First-principles data

DFT (PBE) gives the (001) surface of AgReO4 (space group I41/a) (11.6 Å film) a calculated minimum direct band gap of 2.307 eV.